Simulation summary

Q: What does MACE-MPA-0 (machine-learned potential) give for Ag10PtAu [Fmmm] (+3% biaxial strain in the (100) plane)?
A: The volume is 18.4 Å³/atom.

Task: estimate the PET-OMat-S (machine-learned potential) result for AlLiC2O6 [R-3, No. 148].
Answer: shear modulus (Hill average) 48.28 GPa, Young's modulus (Hill average) 119.6 GPa, elastic constant C11 233.1 GPa, elastic constant C12 40.71 GPa, elastic constant C13 16.50 GPa and elastic constant C33 117.4 GPa

Task: estimate the PET-OMat-S (machine-learned potential) result for Zn3PbSe2Te2 [R3m, No. 160].
Answer: elastic constant C11 51.36 GPa, elastic constant C12 37.72 GPa, elastic constant C13 22.72 GPa, elastic constant C33 70.86 GPa and elastic constant C44 -59.03 GPa

Task: estimate the HSE03+SOC result for Zn3Ag [I4/mmm, No. 139].
Answer: volume 15.4 Å³/atom

Q: What does r2SCAN give for FeTlB2O6 [R-3, No. 148] (on the lattice of InFeB2O6)?
A: The lowest optical phonon at the zone centre (negative if imaginary) is 141.3 cm⁻¹.

Q: What does TM give for Ta2GaB [R3m]?
A: The density of states within about 0.2 eV of the Fermi level is 0.305 states/eV per atom and the mean Fermi velocity is 5.125 10⁵ m/s.

Q: What does mBJ give for Sc2SiO5 [I41/amd, No. 141]?
A: The calculated smallest direct gap is 4.257 eV.

Q: What does SevenNet-l3i5 (machine-learned potential) give for Zr6CO5 [P4/mmm, No. 123]?
A: The lowest optical phonon at the zone centre (negative if imaginary) is 51.35 cm⁻¹.

Task: estimate the PBEsol result for Ge2N2O [Cmc21, No. 36] (+2% uniaxial strain along [010], other dimensions held).
Answer: static permittivity 7.7

Task: estimate the r2SCAN result for In4IrPdLa2 [Amm2, No. 38] (remark: without LO-TO splitting).
Answer: top optical phonon 151 cm-1

Task: estimate the CHGNet 0.3.0+D3(BJ) (machine-learned potential) result for GaAl3N4 [R3m] (-1% biaxial strain in the (0001) plane).
Answer: energy relative to the unstrained cell 2.526 meV/atom and mean in-plane stress, positive in tension -4.054 GPa

Task: estimate the LDA result for GeSi4 [I-4m2].
Answer: volume 20.3 Å³/atom